PET-OMAD-S (machine-learned potential) predicts that Au4Ca3Sb4Sr [Fmm2, orthorhombic] (remark: doubtful: the cell and its end members may not have kept one structure) has a mixing energy relative to SrAuSb and CaAuSb in the P-6m2 structure of 2.243 meV/atom.
PET-OMAD-S (machine-learned potential) predicts that Au2CaSb2Sr [Cm, monoclinic] (remark: doubtful: the cell and its end members may not have kept one structure) has a mixing energy relative to SrAuSb and CaAuSb in the P-6m2 structure of 6.757 meV/atom.